1. Ge2N2O in Cmc21, orthorhombic, substitutional nickel impurity at the germanium site: r²SCAN with HSE06 band edges zero-phonon line (ZPL) for electron capture at q = 0 2.78 eV, relaxation energy for electron capture in charge state 0 0.53 eV, average vibrational quantum for electron capture by a centre of charge 0 76 meV, lower bound on the HR factor for electron capture at charge 0 7.0, classical electron capture barrier for charge state 0 2.39 eV, PL peak position for radiative electron capture by the 0 charge state 2.25 eV
2. GdTi6Sn4 in R-3m, (01-12) surface, ending in Sn over 2 Ti: r²SCAN outward displacement of the outermost Sn atoms relative to the slab centre -0.03 Å
3. AgCd2InSe4 in I-42m, tetragonal, substitutional yttrium impurity at the cadmium site: HSE (+1/0) charge transition level above the VBM 1.18 eV, (+1/0) charge transition level below the CBM 0.01 eV
4. CuMnTe4(001) surface in P2/m, monoclinic, terminated by half a plane of Cu over Te: r²SCAN+rVV10 isotropic surface stress f (tensile positive) 0.1 N/m